{"formula": "Pnma Ni2Si(001) on Pm-3m Ti3AlC(110)", "xc": "r2SCAN+rVV10", "work of separation [J/m²]": 4.82, "shortest distance across [Å]": 2.14, "contact potential [eV]": 1.19}
{"formula": "CaAg(010) deposited on CuAlS₂(110)", "xc": "r2SCAN+rVV10", "remark": "this method failed a lab check: work of separation", "work of separation [J/m²]": 1.19}
{"formula": "Ag₂F(10-10) deposited on GaP(110)", "xc": "r2SCAN+rVV10", "remark": "this method failed a lab check: work of separation", "work of separation [J/m²]": 1.75}
{"formula": "Cc Cu2SiSe3(010) on Pnma BaCu2S2(100)", "xc": "r2SCAN+rVV10", "work of separation [J/m²]": 0.86, "shortest distance across [Å]": 2.12, "interface dipole [eV]": 1.53}
{"formula": "BaZnF₄(110) deposited on ZnAs(010)", "xc": "r2SCAN+rVV10", "work of separation [J/m²]": 0.75, "shortest distance across [Å]": 2.02, "interface dipole [eV]": -0.12}
{"formula": "Sr₃P₂O₈(0001) deposited on ZnO(10-10)", "xc": "r2SCAN+rVV10", "work of separation [J/m²]": 0.97, "shortest distance across [Å]": 2.06, "interface dipole [eV]": -2.06}
{"formula": "P4/nmm InBi(001) on Pna21 ZnSiN2(100)", "xc": "r2SCAN+rVV10", "remark": "this method failed a lab check: work of separation", "work of separation [J/m²]": 0.72}
{"formula": "Ti₆O(0001) deposited on LaCu₂(0001)", "xc": "r2SCAN+rVV10", "work of separation [J/m²]": 3.63, "shortest distance across [Å]": 2.40, "contact potential [eV]": 0.52}
{"formula": "C2/m CuAl(10-1) on I4/mmm TiH2(101)", "xc": "r2SCAN+rVV10", "work of separation [J/m²]": 1.89, "shortest distance across [Å]": 1.66, "contact potential [eV]": 0.32}
{"formula": "Zr₃Te(101) deposited on PtSi(101)", "xc": "r2SCAN+rVV10", "work of separation [J/m²]": 2.91, "shortest distance across [Å]": 2.59, "contact potential [eV]": -1.61}
{"formula": "FePd(100) deposited on t-HfO₂(100)", "xc": "r2SCAN+rVV10", "remark": "this method failed a lab check: work of separation", "work of separation [J/m²]": 2.15}
{"formula": "ferroelectric orthorhombic HfO₂(110) deposited on VFeSb(110)", "xc": "r2SCAN+rVV10", "work of separation [J/m²]": 1.74, "shortest distance across [Å]": 1.78, "interface dipole [eV]": -1.27}
{"formula": "AlAs(111)B deposited on AlP(111)A, fit 4", "xc": "r2SCAN+rVV10", "work of separation [J/m²]": 2.98, "shortest distance across [Å]": 2.35, "interface dipole [eV]": 0.50}
{"formula": "Pm-3m RbMnF3(111) on P63/mmc Al5C3N(0001)", "xc": "r2SCAN+rVV10", "work of separation [J/m²]": 1.01, "shortest distance across [Å]": 1.75, "interface dipole [eV]": 1.41}
{"formula": "YZn(100) deposited on Pb₂ZrTiO₆(110) [perovskite (100)]", "xc": "r2SCAN+rVV10", "remark": "this method failed a lab check: work of separation", "work of separation [J/m²]": 2.31}
{"formula": "Pt(111)/Ti-terminated tetragonal perovskite-structured PbTiO₃(100)", "xc": "r2SCAN+rVV10", "remark": "this method failed a lab check: a work of adhesion's change between two substrates", "work of separation [J/m²]": 1.26, "work of adhesion (at most twice the metal's surface energy) [J/m²]": 1.26, "contact angle [degrees]": 114}